Simulation summary

Ir_2/ML-WS2 (ML = monolayer)
functional: r2SCAN+rVV10
remark: this method missed its lab check; reactions weren't searched for, so a lower one may exist
energy of the configuration with broken surface bonds relative to the lowest-energy intact one: -2.17 eV

Si at the Σ5 (210)[001] symmetric tilt grain boundary in fcc Cu, substituting for Cu 2.6 Å from the boundary plane, one solute atom per 0.86 nm²
functional: r²SCAN
remark: this method missed its lab check
solute binding energy relative to a substitutional site in bulk Cu, negative if bound: -0.03 eV

Ru2Al3 in No. 139, substitutional Al on the Ru sublattice paired with a single Ru vacancy
functional: RPBE
remark: the same calculation in r2SCAN missed its lab check on diffusion in compounds; uses lower magnetic states in which it wasn't relaxed
effective defect formation energy in the stoichiometric compound at 300 °C: 3.34 eV

methylated amorphous SiO2 (a model of SiOCH), with 2.8 Si-CH3 and 1.4 OH per nm², carrying the product of O-H* + MoOF4 → O-MoOF3* + HF, H2 adsorbed, 1.45 nm² cell
functional: r2SCAN+rVV10
remark: not checked against measurements; one patch of a glass that a learned potential made; the reference surface relaxed to a lower form; the slab may have a lower form
molecular E_ads, negative for exothermic adsorption: -0.11 eV